Calculated properties

added chlorine atom in amorphous Ti35Si22N43, in one cell, at the most stable site, with nearby atoms Ti 2.47, Ti 2.51, N 2.54, Ti 2.57, Ti 2.65, N 2.78, Ti 3.04 Å away, without zero-point energy; PBEsol on rescaled r2SCAN geometries (remark: not checked against measurements; the glass itself settled at a site, which makes this unsure; a most stable site has a host atom moved to another place, and a lower one may have been missed; a learned potential made the glass); dissolution energy per atom from gaseous Cl2 at the most stable site -1.18 eV
added hydrogen atom in amorphous Ti37Al27C36, single cell, lowest-energy site, Ti neighbors at 1.92, 1.94, 1.98 and 2.42 Å, no ZPE; r²SCAN (remark: not checked against measurements; a learned potential made the glass); dissolution energy per atom from gaseous H2 at the most stable site -0.49 eV
an extra F atom in amorphous TiSi, in one cell, at the most stable site, with nearby atoms Ti 2.07, Ti 2.12, Ti 2.13, Ti 2.16 Å away, without zero-point energy; PBEsol on rescaled r2SCAN geometries (remark: not checked against measurements; a site's energy may be too low, if the glass itself settled; a most stable site has a host atom moved to another place, and a lower one may have been missed; a learned potential made the glass); dissolution energy per atom from gaseous F2 at the most stable site -3.12 eV
added boron atom in amorphous Ta2N, in one cell, at the most stable site, with nearby atoms Ta 2.24, Ta 2.25, Ta 2.27, Ta 2.42, Ta 2.43, Ta 2.51, Ta 2.78 Å away, without zero-point energy; RPBE on rescaled r2SCAN geometries (remark: not checked against measurements; a learned potential made the glass); solution energy at the most stable site (per atom, from α-rhombohedral B) -1.62 eV